First-principles data

| formula | method | remark | result |
|---|---|---|---|
| In0.6875Ga0.3125As/In0.375Al0.625As0.9375Sb0.0625 on In0.5Al0.5As(001) | HSE06+SOC | - | CBO (In$_{0.375}$Al$_{0.625}$As$_{0.9375}$Sb$_{0.0625}$ relative to In$_{0.6875}$Ga$_{0.3125}$As) 0.753 eV; VBO (In$_{0.6875}$Ga$_{0.3125}$As relative to In$_{0.375}$Al$_{0.625}$As$_{0.9375}$Sb$_{0.0625}$) 0.268 eV; computed E$_{g}$(In$_{0.6875}$Ga$_{0.3125}$As) 0.479 eV; computed E$_{g}$(In$_{0.375}$Al$_{0.625}$As$_{0.9375}$Sb$_{0.0625}$) 1.50 eV |
| AlAs$_{1-x}$P$_{x}$ (x = 0.0625)/GaAs$_{1-x}$P$_{x}$ (x = 0.3125) interface, pseudomorphic on GaAs(110) | HSE06+SOC | - | CBO (GaAs$_{0.6875}$P$_{0.3125}$ relative to AlAs$_{0.9375}$P$_{0.0625}$) 0.0288 eV; VBO (AlAs$_{0.9375}$P$_{0.0625}$ relative to GaAs$_{0.6875}$P$_{0.3125}$) -0.510 eV; computed E$_{g}$(AlAs$_{0.9375}$P$_{0.0625}$) 1.99 eV; computed E$_{g}$(GaAs$_{0.6875}$P$_{0.3125}$) 1.50 eV |
| GaAs$_{1-x}$Sb$_{x}$ (x = 0.4375)/In$_{x}$Al$_{1-x}$As (x = 0.125) interface, pseudomorphic on GaAs$_{0.5625}$Sb$_{0.4375}$(110) | HSE06+SOC | - | CBO (In$_{0.125}$Al$_{0.875}$As relative to GaAs$_{0.5625}$Sb$_{0.4375}$) 0.332 eV; VBO (GaAs$_{0.5625}$Sb$_{0.4375}$ relative to In$_{0.125}$Al$_{0.875}$As) 0.779 eV; computed E$_{g}$(GaAs$_{0.5625}$Sb$_{0.4375}$) 0.747 eV; computed E$_{g}$(In$_{0.125}$Al$_{0.875}$As) 1.86 eV |
| germanium/Si$_{1-x}$Ge$_{x}$ (x = 0.375) interface, pseudomorphic on Si$_{0.3125}$Ge$_{0.6875}$(001) | HSE06+SOC | - | CBO (Si$_{0.625}$Ge$_{0.375}$ relative to Ge) -0.404 eV; VBO (Ge relative to Si$_{0.625}$Ge$_{0.375}$) 0.510 eV; computed E$_{g}$(Ge) 0.699 eV; computed E$_{g}$(Si$_{0.625}$Ge$_{0.375}$) 0.805 eV |
| gallium antimonide/In$_{0.625}$Al$_{0.25}$Ga$_{0.125}$As interface, pseudomorphic on GaSb(001) | HSE06+SOC | - | CBO (In$_{0.625}$Al$_{0.25}$Ga$_{0.125}$As relative to GaSb) -0.603 eV; VBO (GaSb relative to In$_{0.625}$Al$_{0.25}$Ga$_{0.125}$As) 0.588 eV; computed E$_{g}$(GaSb) 0.589 eV; computed E$_{g}$(In$_{0.625}$Al$_{0.25}$Ga$_{0.125}$As) 0.575 eV |
| In$_{0.1875}$Al$_{0.5625}$Ga$_{0.25}$Sb/Al$_{0.9375}$Ga$_{0.0625}$As$_{0.0625}$Sb$_{0.9375}$ interface, pseudomorphic on GaAs$_{0.0625}$Sb$_{0.9375}$(001) | HSE06+SOC | - | CBO (Al$_{0.9375}$Ga$_{0.0625}$As$_{0.0625}$Sb$_{0.9375}$ relative to In$_{0.1875}$Al$_{0.5625}$Ga$_{0.25}$Sb) -0.000106 eV; VBO (In$_{0.1875}$Al$_{0.5625}$Ga$_{0.25}$Sb relative to Al$_{0.9375}$Ga$_{0.0625}$As$_{0.0625}$Sb$_{0.9375}$) 0.265 eV; computed E$_{g}$(In$_{0.1875}$Al$_{0.5625}$Ga$_{0.25}$Sb) 1.16 eV; computed E$_{g}$(Al$_{0.9375}$Ga$_{0.0625}$As$_{0.0625}$Sb$_{0.9375}$) 1.43 eV |
| β-(In$_{x}$Ga$_{1-x}$)$_{2}$O$_{3}$ (x = 0.125)/β-(Al$_{x}$Ga$_{1-x}$)$_{2}$O$_{3}$ (x = 0.125) interface, pseudomorphic on β-In$_{0.25}$Ga$_{1.75}$O$_{3}$(010) | a dielectric-dependent hybrid+SOC | - | CBO (β-Al$_{0.25}$Ga$_{1.75}$O$_{3}$ relative to β-In$_{0.25}$Ga$_{1.75}$O$_{3}$) 0.403 eV; computed E$_{g}$(β-In$_{0.25}$Ga$_{1.75}$O$_{3}$) 4.75 eV; computed E$_{g}$(β-Al$_{0.25}$Ga$_{1.75}$O$_{3}$) 5.05 eV |
| In$_{x}$Al$_{1-x}$As (x = 0.25)/In$_{x}$Al$_{1-x}$P (x = 0.8125) interface, pseudomorphic on InP(110) | HSE06+SOC | - | CBO (In$_{0.8125}$Al$_{0.1875}$P relative to In$_{0.25}$Al$_{0.75}$As) -0.306 eV; VBO (In$_{0.25}$Al$_{0.75}$As relative to In$_{0.8125}$Al$_{0.1875}$P) 0.207 eV; computed E$_{g}$(In$_{0.25}$Al$_{0.75}$As) 1.71 eV; computed E$_{g}$(In$_{0.8125}$Al$_{0.1875}$P) 1.61 eV |
| strontium hafnate/potassium tantalate interface, pseudomorphic on Sr$_{0.5}$Pb$_{0.5}$Hf$_{0.5}$Sn$_{0.5}$O$_{3}$(001) | a dielectric-dependent hybrid+SOC | this method failed a lab check: barrier for electrons | CBO (KTaO$_{3}$ relative to SrHfO$_{3}$) -2.36 eV |
| CdS0.75Te0.25/In0.5Al0.1875Ga0.3125As on InP(110) | HSE06+SOC | this method failed a lab check: barrier for electrons | CBO (In$_{0.5}$Al$_{0.1875}$Ga$_{0.3125}$As relative to CdS$_{0.75}$Te$_{0.25}$) 0.113 eV |
| Zn$_{x}$Cd$_{1-x}$Se (x = 0.1875)/Cd$_{0.625}$Mg$_{0.375}$S$_{0.4375}$Se$_{0.5625}$ interface, pseudomorphic on Zn$_{0.25}$Cd$_{0.75}$Se(001) | HSE06+SOC | - | CBO (Cd$_{0.625}$Mg$_{0.375}$S$_{0.4375}$Se$_{0.5625}$ relative to Zn$_{0.1875}$Cd$_{0.8125}$Se) 0.392 eV; VBO (Zn$_{0.1875}$Cd$_{0.8125}$Se relative to Cd$_{0.625}$Mg$_{0.375}$S$_{0.4375}$Se$_{0.5625}$) 0.405 eV; computed E$_{g}$(Zn$_{0.1875}$Cd$_{0.8125}$Se) 1.49 eV; computed E$_{g}$(Cd$_{0.625}$Mg$_{0.375}$S$_{0.4375}$Se$_{0.5625}$) 2.29 eV |
| Zn$_{x}$Cd$_{1-x}$Se (x = 0.4375)/Cd$_{x}$Mg$_{1-x}$S (x = 0.6875) interface, pseudomorphic on Zn$_{0.5}$Cd$_{0.5}$Se(001) | HSE06+SOC | - | CBO (Cd$_{0.6875}$Mg$_{0.3125}$S relative to Zn$_{0.4375}$Cd$_{0.5625}$Se) 0.220 eV; VBO (Zn$_{0.4375}$Cd$_{0.5625}$Se relative to Cd$_{0.6875}$Mg$_{0.3125}$S) 0.732 eV; computed E$_{g}$(Zn$_{0.4375}$Cd$_{0.5625}$Se) 1.68 eV; computed E$_{g}$(Cd$_{0.6875}$Mg$_{0.3125}$S) 2.64 eV |
| germanium/Cd$_{x}$Mg$_{1-x}$S (x = 0.1875) interface, pseudomorphic on Ge(110) | HSE06+SOC | this method failed a lab check: barrier for electrons | CBO (Cd$_{0.1875}$Mg$_{0.8125}$S relative to Ge) 0.309 eV |
| β-Ga$_{2}$O$_{3}$/β-(Al$_{x}$In$_{1-x}$)$_{2}$O$_{3}$ (x = 0.75) interface, pseudomorphic on β-Ga$_{2}$O$_{3}$(010) | a dielectric-dependent hybrid+SOC | - | CBO (β-Al$_{1.5}$In$_{0.5}$O$_{3}$ relative to β-Ga$_{2}$O$_{3}$) 0.812 eV; computed E$_{g}$(β-Ga$_{2}$O$_{3}$) 5.04 eV; computed E$_{g}$(β-Al$_{1.5}$In$_{0.5}$O$_{3}$) 6.08 eV |
| In$_{0.5625}$Al$_{0.4375}$As$_{0.75}$Sb$_{0.25}$/In$_{x}$Al$_{1-x}$As (x = 0.875) interface, pseudomorphic on InP(001) | HSE06+SOC | - | CBO (In$_{0.875}$Al$_{0.125}$As relative to In$_{0.5625}$Al$_{0.4375}$As$_{0.75}$Sb$_{0.25}$) -0.483 eV; VBO (In$_{0.5625}$Al$_{0.4375}$As$_{0.75}$Sb$_{0.25}$ relative to In$_{0.875}$Al$_{0.125}$As) 0.0968 eV; computed E$_{g}$(In$_{0.5625}$Al$_{0.4375}$As$_{0.75}$Sb$_{0.25}$) 0.986 eV; computed E$_{g}$(In$_{0.875}$Al$_{0.125}$As) 0.600 eV |
| Zn$_{x}$Cd$_{1-x}$Se (x = 0.125)/Zn$_{0.0625}$Cd$_{0.5625}$Mg$_{0.375}$Se interface, pseudomorphic on Zn$_{0.25}$Cd$_{0.75}$Se(001) | HSE06+SOC | - | CBO (Zn$_{0.0625}$Cd$_{0.5625}$Mg$_{0.375}$Se relative to Zn$_{0.125}$Cd$_{0.875}$Se) 0.393 eV; VBO (Zn$_{0.125}$Cd$_{0.875}$Se relative to Zn$_{0.0625}$Cd$_{0.5625}$Mg$_{0.375}$Se) 0.297 eV; computed E$_{g}$(Zn$_{0.125}$Cd$_{0.875}$Se) 1.44 eV; computed E$_{g}$(Zn$_{0.0625}$Cd$_{0.5625}$Mg$_{0.375}$Se) 2.13 eV |